When the removal of one surface atom as H2O(g) on hydroxylated α-quartz SiO2(0001) with 9.7 geminal silanols per nm², after adsorption of 4.2 HF per nm² (1.44 nm² cell) is calculated with rev-vdW-DF2//r2SCAN+rVV10 (remark: not checked against measurements; a rebuilt layer, which a real surface needn't reach; an upper bound), the removal energy (at the easiest site found, with any ligands taken from the surface) is 0.57 eV.